First-principles data

[ωB97M(2)//PBE0-D3(BJ)] gas-phase reaction SiCl2(NH2)2 → SiCl(NH2)2 + Cl: enthalpy of bond dissociation at 298 K = 484.8 kJ/mol
[ωB97M-V//PBE0-D3(BJ)] gas-phase reaction SnH3(CF3) → SnH3 + CF3: enthalpy of bond dissociation at 298 K = 281.6 kJ/mol, reaction Gibbs free energy at 298 K and 1 bar = 233 kJ/mol, reaction Gibbs free energy at 500 K and 1 bar = 199 kJ/mol, reaction Gibbs free energy at 700 K and 1 bar = 167 kJ/mol
[ωB97M(2)//PBE0-D3(BJ)] gas-phase reaction Co(MeCp)(CO)2 → Co(CO)2 + MeCp (remark: not checked against measurements; far from the other functionals): enthalpy of bond dissociation at 298 K = 474.3 kJ/mol
[CCSD(T)//PBE0-D3(BJ)] the gas-phase reaction PMe3 → PMe2 + Me: enthalpy of bond dissociation at 298 K = 305.5 kJ/mol
[CCSD(T)//PBE0-D3(BJ)] gas-phase reaction PMe2(NEt2) → PMe2 + NEt2 (remark: not checked against measurements): enthalpy of bond dissociation at 298 K = 288.5 kJ/mol
[PBE0-D3(BJ)] the gas-phase reaction ZnF2 → ZnF + F: enthalpy of bond dissociation at 298 K = 482.8 kJ/mol, entropy change of the reaction at 298 K and 1 bar = 139 J/(mol K)
[ωB97M-V//PBE0-D3(BJ)] the gas-phase reaction Ti(NMe2)3(StBu) → Ti(NMe2)3 + StBu (remark: not checked against measurements; unsure, as CCSD(T) disagrees): enthalpy of bond dissociation at 298 K = 319.7 kJ/mol, reaction Gibbs free energy at 298 K and 1 bar = 262 kJ/mol, reaction Gibbs free energy at 500 K and 1 bar = 221 kJ/mol, reaction Gibbs free energy at 700 K and 1 bar = 181 kJ/mol
[ωB97M(2)//PBE0-D3(BJ)] gas-phase reaction MgCp2 → MgCp + Cp (remark: not checked against measurements): enthalpy of bond dissociation at 298 K = 335.1 kJ/mol
[r2SCAN-D4//PBE0-D3(BJ)] the gas-phase reaction TeCl(NiPr2) → TeCl + NiPr2 (remark: not checked against measurements; spin-orbit coupling is treated only roughly): enthalpy of bond dissociation at 298 K = 176.5 kJ/mol
[r2SCAN-D4//PBE0-D3(BJ)] gas-phase reaction ZnCl(acac) → ZnCl + acac, acac: acetylacetonato (remark: not checked against measurements): enthalpy of bond dissociation at 298 K = 395.6 kJ/mol
[CCSD(T)//PBE0-D3(BJ)] the gas-phase reaction Si(NMe2)3(Me-amd) → Si(NMe2)3 + Me-amd, Me-amd: N,N'-dimethylacetamidinato (remark: not checked against measurements; the program warned about an electronic state): enthalpy of bond dissociation at 298 K = 434.7 kJ/mol
[r2SCAN-D4//PBE0-D3(BJ)] gas-phase reaction SeMe(nPr) → SeMe + nPr: enthalpy of bond dissociation at 298 K = 236.1 kJ/mol